Calculated properties

oxygen on Zr(0001), after 147 L of O2 at 400 K; r²SCAN (VASP); incremental adsorption energy per atom for the last O atoms: -5.04 eV; average adsorption energy E_ads per oxygen adatom: -5.95 eV
O* on Rh_ML/Ir(111) after O₂ exposure (3 L, T = 600 K); the mean of r²SCAN and BEEF-vdW; incremental adsorption energy per atom for the last O atoms: -1.97 eV; average adsorption energy E_ads per oxygen adatom: -1.98 eV